{"compound": "NaLi3Zn2Ge2Se8", "space_group": "P1, triclinic", "method": "DFT (PBEsol)", "average volume per atom [Å³/atom]": 24.0}
{"compound": "NaBiS2", "space_group": "R-3m, rhombohedral", "method": "WC", "average volume per atom [Å³/atom]": 30.0}
{"compound": "Mo3In", "space_group": "P4/mmm", "method": "vdW-DF3-opt1", "average volume per atom [Å³/atom]": 16.9}
{"compound": "SrAg2GaGe", "space_group": "I4mm, tetragonal", "method": "r2SCAN meta-GGA", "average volume per atom [Å³/atom]": 21.6}
{"compound": "YPtAuAg", "space_group": "I-4m2, tetragonal", "system": "uniaxially strained by +1% along [001]", "method": "r2SCAN+rVV10", "average volume per atom [Å³/atom]": 18.4}
{"compound": "GeSbTe3", "space_group": "P21/m", "method": "SCAN+rVV10", "average volume per atom [Å³/atom]": 29.9}
{"compound": "In4Bi", "space_group": "P-3m1, trigonal", "system": "uniaxially strained by -0.8% along [1-100]", "method": "MACE-MPA-0 (machine-learned potential)", "average volume per atom [Å³/atom]": 28.8}
{"compound": "MoTa2W3", "space_group": "Amm2, orthorhombic", "method": "DFT (PBEsol)", "average volume per atom [Å³/atom]": 16.2}